Calculated properties

Formula; System; Method; Remark; net growth per cycle (GPC) of W at 100 °C [atoms/nm²]
W on W(110) by thermal ALD, W((CH3)3CN)2(N(CH3)2)2/O3/H2; doses: 10 Pa for 2 s then 100 Pa for 10 s then 100 Pa for 10 s, with 5 s purges; a mean-field microkinetic model on RPBE//rev-vdW-DF2 (worse than guessing on published processes); "this model missed its lab check; the model has no sink for the precursor's carbon, so any that stays limits growth; saturation is unsure, as dense layers rebuild the surface; no growth of W, with solid WO3 favoured; that may be false, as this functional puts deposition too far uphill"; 0.00